{"compound": "Sc5Co4Ni", "space_group": "P4/mmm", "system": "(100) surface, ending in Co2Ni (out of Co4Ni) over 5 Sc and, on the other side, ending in 2 Co (out of Co4Ni) over 5 Sc", "method": "DFT (r2SCAN)", "γ_avg [J m-2]": 2.04, "isotropic part of the mean tensile surface stress [N/m]": 0.4}
{"compound": "BaBiBS4", "space_group": "C2/m", "system": "(20-1) surface, ending in Ba over S", "method": "DFT (r2SCAN)", "surface energy [J m-2]": 0.19}